DFT results

formula, symmetry, functional, computed minimum vertical gap between the valence and conduction bands [eV]
tetragonal BaHgCrF4, P4/nmm, r²SCAN+U, 2.84
triclinic NbSiS2Br6, P-1, DFT-HSE06, 2.62